Calculated properties

r2SCAN+rVV10//rev-vdW-DF2 predicts that the SiCl3CH3/Ni(111) adsorption system (remark: the same calculation in rev-vdW-DF2 missed its lab check on binding energies) has a harmonic Gibbs free energy of adsorption at 10 Pa and 200 °C of 0.58 eV, a harmonic Gibbs free energy of adsorption at 10 Pa and 300 °C of 0.81 eV and a harmonic Gibbs free energy of adsorption at 10 Pa and 400 °C of 1.05 eV.
transition-state theory on optB88-vdW//r2SCAN+rVV10 gives the reaction OH* + Hacac → acac* + H2O (Hacac = acetylacetone (enol)) on hydroxylated m-ZrO2(-111) with 4.5 bridging OH/nm² (1.33 nm² periodic slab, gas held at 10 Pa) (remark: r2SCAN+rVV10 missed its lab check on sticking probabilities; an upper limit; no saddle was found; with estimated vibrations) a log10 of the net turnover frequency in s⁻¹ at 150 °C, neglecting competing reactions of 4.4, a log10 of the net turnover frequency in s⁻¹ at 250 °C, neglecting competing reactions of 4.4, a log10 of the net turnover frequency in s⁻¹ at 350 °C, neglecting competing reactions of 4.3 and a log10 of the net turnover frequency in s⁻¹ at 450 °C, neglecting competing reactions of 4.2.
r2SCAN+rVV10//rev-vdW-DF2 predicts that the reaction Ta((CH3)3CN)* → Ta(CH3C(CH2)(CH3)N)* + H* on Al-terminated Al3Ta(110) (remark: the same calculation in rev-vdW-DF2 missed its lab check; the barrier may be too low, as DFT didn't follow the whole path) has an activation energy (Ea) relative to the adsorbed reactant state of 0.89 eV.
rev-vdW-DF2//r2SCAN+rVV10 predicts that the etch step (*Ge)(*GeH)2GeH + NH3(g) → (*Ge)(*GeH)GeH(NH2) + *GeH2 (NH3 breaking the Ge-Ge chain bond) on Ge(110), with one H on each top Ge atom (1.36 nm² cell) (remark: not checked against measurements) has a ΔE_ads prior to reaction (< 0 when bound) of -0.16 eV and an energy of the product state with respect to the non-interacting reactants of 1.22 eV.
DFT-HSE06 gives In-Y co-doped wurtzite AlN with 16.7% In and 16.7% Y on the cation sites (0 GPa, Al32In8Y8N48 quasirandom supercell, single configuration) (remark: not checked against measurements) a unit-cell parameter a of 3.291 angstrom and a lattice constant c of 5.202 angstrom.
r2SCAN+rVV10 gives the reaction Si2H6(g) → SiH3* + SiH3* (dissociative adsorption; SiH3 goes to the In atom and SiH3 to the P atom) at two top atoms that surface each other across a trough (bare In and bare P) on clean InP(110) surface (computational cell spanning 1.47 nm^2) (remark: so low a frequency is only rough) a lower limit for the imaginary reaction-coordinate frequency of the activated complex of 143 cm-1.
r2SCAN+rVV10 gives the reaction [C4H9O3P]H* + MoOCl4 → [C4H9O3P]MoOCl3* + HCl at a full inhibitor layer of butylphosphonic acid (bound by BuPO3H2 → PC4H10O3* + ½ H2; 5.6 per nm²), less one molecule per cell, on clean TiN(100) surface (1.78 nm² periodic slab model) (remark: not checked against measurements) a saddle-point energy relative to the isolated reactants of -1.00 eV, an E(adsorbed products) − E(separated reactants) of -2.16 eV and a reaction energy including product desorption, relative to the separated reactants of -1.68 eV.
ωB97M-V//ωB97X-D3(BJ) gives the gas-phase dissociative ionization e⁻ + ScEtCl2 → ScEtCl + Cl⁺ + 2 e⁻ (remark: not checked against measurements) a thermodynamic threshold energy at 0 K of 18.37 eV.
HSE06 band edges on the r2SCAN+rVV10 line-up predicts that a short-circuited WN(0001)/Hf0.5Zr0.5O2(001)/WN(0001) capacitor with a polar Pca2_1 film and W-terminated electrodes (thickness = 8 cation planes, ordered alloy configuration, misfit strain applied to the NiAs-type WN electrodes, abrupt interfaces and a single domain assumed, polarization w.r.t. nonpolar cubic fluorite) (remark: this method missed its lab check; the electrode is strained by up to 7.2%) has an electron Schottky barrier height with polarization pointing away from the interface of 2.57 eV, a conduction-band offset from the electrode Fermi level (P toward the interface) of 2.52 eV, a Φp (P pointing away from the interface) of 3.22 eV and a Φp (P pointing toward the interface) of 3.27 eV.
transition-state theory with Eckart tunneling on ωB97M-V//ωB97X-D3(BJ) predicts that gas-phase abstraction from VCl4 by atomic hydrogen to form VCl3 and HCl (remark: not checked against measurements) has a decadic logarithm of the fraction of reactive collisions in the infinite-pressure limit at 100 °C of -3.8, a decadic logarithm of the fraction of reactive collisions in the infinite-pressure limit at 200 °C of -3.3, a decadic logarithm of the fraction of reactive collisions in the infinite-pressure limit at 300 °C of -3.0 and a decadic logarithm of the fraction of reactive collisions in the infinite-pressure limit at 400 °C of -2.8.
optB88-vdW//rev-vdW-DF2 predicts that the bond scission of adsorbed BF3 that gives BF2* and F* on rhodium (111) (remark: the same calculation in rev-vdW-DF2 missed its lab check) has an activation energy (Ea) relative to the adsorbed reactant state of 1.07 eV and a transition-state energy referenced to the vapor-phase reactant of 0.79 eV.
r2SCAN+rVV10 on rescaled rev-vdW-DF2 geometries predicts that substitutional I on one Al site 2.9 Å below the Al-terminated NiAl(100) surface (remark: the same calculation in rev-vdW-DF2 missed its lab check on pure metals; the clean slab may be magnetic) has a substitutional formation energy E_f (μ_I from gaseous HI minus 1/2 H2, μ_Al from bulk solid Al) of 5.01 eV.
ωB97X-D3(BJ) gives the gas-phase ligand exchange TiF4 + SiH2Cl2 → TiHF3 + SiHCl2F a length of the reacting Ti–F bond in the first reactant of 1.74 angstrom, a MBO of the reacting Ti–F bond in reactant 1 of 0.98, a Ti Hirshfeld charge (first reactant) of 0.84 e, a separation between the Si and H atoms of the second reactant's reacting bond of 1.47 angstrom, a Si–H Mayer bond order in the second reactant (reacting bond) of 0.94 and a q(Si) (Hirshfeld, second reactant) of 0.35 e.
scalar-relativistic r2SCAN predicts that an isolated pair of neutral Be and Ta atoms (lowest electronic state found) has an E(next) − E(lowest) for the electron configurations found at R = 2 Å of 0.53 eV and an E(next) − E(lowest) for the electron configurations found at R = 2.2 Å of 0.46 eV.
scalar-relativistic Hartree-Fock predicts that a single gas-phase pair of neutral Mg and Co atoms (lowest electronic state found, relative to the separated-atom limit) (remark: not checked against measurements) has an interaction energy ΔE_int at 0.15 Å of 10958.9 eV, an interaction energy ΔE_int at 0.2 Å of 6250.8 eV, an interaction energy ΔE_int at 0.25 Å of 3969.2 eV, an interaction energy ΔE_int at 0.3 Å of 2646.9 eV, an interaction energy ΔE_int at 0.35 Å of 1778.1 eV and an interaction energy ΔE_int at 0.4 Å of 1230.7 eV.
harmonic transition-state theory on r2SCAN+rVV10//rev-vdW-DF2 gives the reaction HiPr-amd* → iPr-amd* + H* on Al/Co-terminated CoAl(110) (HiPr-amd: N,N'-diisopropylacetamidine, iPr-amd: N,N'-diisopropylacetamidinate) (remark: the same calculation in rev-vdW-DF2 missed its lab check on barriers; the slab's lower magnetic state isn't used) a common logarithm of the rate constant of the back reaction in s⁻¹ per site, at 300 °C and unit coverages of 1.0 and a log₁₀ of the surface reaction probability per collision from the gas phase at 300 °C of 0.0.
r2SCAN ΔSCF gives a Zn atom (neighbours O at 1.91, 1.94 and 2.01 Å; H at 1.70 Å; nearest metal Zn at 2.97 Å; 1.7 Å from the defect) at interstitial H (charge -1; as H on metal; nearest metals Zn at 1.7 Å, In at 1.9 Å, Zn at 2.3 Å, In at 2.7 Å and In at 3.3 Å) in In-Ga-Zn oxide (amorphous, 3:1:1 metal atomic ratio) (remark: not checked against measurements; a learned potential made the glass; usually not the lowest form at this charge; includes a lasting rearrangement of the glass; without the cell's charged background, about 0.2 eV higher per unit of positive charge) a Zn 2p XPS binding energy shift vs. the mean over Zn atoms in the defect-free film of 0.00 eV.
rev-vdW-DF2 predicts that trisilylamine adsorbed on bare Ir(111) (coverage 0.98 per nm², reacted: split into Si3NH3 (on Ir) and 6 × H (on Ir), 6 Si-H bonds opened) (remark: the same calculation in r2SCAN+rVV10 missed its lab check) has an energy of reactive adsorption from the gas phase, negative for exothermic adsorption of -6.80 eV.
PBEsol ΔSCF on r2SCAN+rVV10 geometries gives a C atom (in C2H6N; bonded to 3 H and N; one of 2 alike) of the adsorbed product of the step Hf(NMe2)4 → Hf(NMe2)3* + NMe2* on bare GaN(10-10) (coverage 1.01 per nm²) (remark: its lab check passed, but had no case like this; the product may have lower forms) a C 1s core-level binding energy (CLBE, from the surface's pre-adsorption vacuum level, aligned to one measured peak) of 290.33 eV.
r2SCAN+rVV10 predicts that Mg-Si co-doped wurtzite GaN with 16.7% Mg and 16.7% Si on the cation sites (single-domain (0001) epitaxial film, 0% biaxial strain, alloy modeled by one Ga32Mg8Si8N48 SQS) (remark: not checked against measurements) has an e33 of 0.92 C/m², an e31 of -0.45 C/m², an e15 of -0.31 C/m² and an e31,f of -0.70 C/m².
scalar-relativistic LDA predicts that a single gas-phase pair of neutral Cr and Au atoms (lowest electronic state found, relative to the separated-atom limit) (remark: not checked against measurements) has an interaction energy ΔE_int at 1.3 Å of 38.46 eV, an interaction energy ΔE_int at 1.4 Å of 24.14 eV, an interaction energy ΔE_int at 1.5 Å of 14.38 eV, an interaction energy ΔE_int at 1.6 Å of 8.039 eV, an interaction energy ΔE_int at 1.8 Å of 1.207 eV and an interaction energy ΔE_int at 2 Å of -1.638 eV.
HSE06-D3(BJ)//r2SCAN+rVV10 predicts that the reaction SiH3* → SiH2* + H* (decomposition of an adsorbed fragment; the group's H moves to a surface Si atom that is three or more bonds from its site, and its Si atom bonds to a surface Si atom that is two bonds from its site) at the two atoms of one dimer (Si-SiH3 and Si-H) on otherwise clean silicon (001)-2×1 surface with one phosphorus atom just beneath the site (2.36 nm² simulation cell) (remark: r2SCAN+rVV10 missed its lab check on barriers; a bare dimer is flat rather than buckled in some state; a lower path may exist; its electronic state is in doubt) has an activation energy of 0.99 eV and an activation energy for the back reaction of 1.83 eV.
ωB97X-D3(BJ) gives gaseous ZrCp2Cl2⁺ (doublet, cation of: dichlorobis(cyclopentadienyl)zirconium) a net atomic charge of zirconium in the Hirshfeld scheme of 0.49 e, a least positive Hirshfeld charge on one cyclopentadienyl ligand of 0.35 e, a most positive Hirshfeld charge on one cyclopentadienyl ligand of 0.47 e, a per-atom Cl Hirshfeld charge of -0.16 e, a Hirshfeld Nα − Nβ for the Zr atom of 0.01 and a lowest Hirshfeld spin population on one cyclopentadienyl ligand of 0.32.
r2SCAN+rVV10//rev-vdW-DF2 gives the reaction Ti(N(CH3)2)4* → Ti(CH3NCH2)(N(CH3)2)3* + H* on Al-terminated Al3Ti(110) (remark: this method puts whole depositions too far uphill) a reaction energy with each species adsorbed separately of 0.14 eV.